Calculated properties

| Crystal | Symmetry | System | Theory | Result |
|---|---|---|---|---|
| orthorhombic In2Sr5P6 | Pbam, no. 55 | - | r2SCAN and r2SCAN+rVV10 | static dielectric constant 16.0 |
| Sr2GeO4 | Pna21 | at 300 K | DFT-r2SCAN | lattice thermal conductivity 1.4 W/(m K); isotopically pure lattice thermal conductivity 1.4 W/(m K); lattice thermal conductivity in 100 nm grains 1.2 W/(m K); lattice thermal diffusivity 0.63 mm²/s; isochoric heat capacity 2.23 MJ/(m³ K); heat capacity weighted anharmonic linewidth percent of frequency 3.7 |